At the HSE06 level, Tl₂HgNpBr₆ [R3] shows a calculated E_gap of 2.20 eV.